Calculations on rhombohedral CrGeSe3 (space group No. 148) with r²SCAN+rVV10 yield an electron mass (in the ab plane) of 0.46 m_e and an electron mass (along c) of 0.91 m_e.

Calculations on trigonal CaYIn (space group No. 156) with DFT (r2SCAN) yield an electrons per atom (filled shells, Y 4d) of 2.0, a band centre from the Fermi level (filled shells, Y 4d) of -1.38 eV, an electrons per atom (filled shells, In 5s) of 1.3, a band centre from the Fermi level (filled shells, In 5s) of -5.41 eV, an electrons per atom (filled shells, In 5p) of 3.1 and a band centre from the Fermi level (filled shells, In 5p) of -1.29 eV.